First-principles data

an adatom of Ni on free-standing monolayer 2H-MoS2 by r2SCAN+rVV10 (remark: not checked against measurements) -> binding energy of the free neutral atom to the sheet (positive if bound) 3.28 eV
free-standing 2H-WS2 monolayer with an Ti interstitial inside the layer by rev-vdW-DF2 (remark: the same atoms are lower as another defect; not checked against measurements) -> binding energy of the free neutral atom to the sheet (positive if bound) 1.17 eV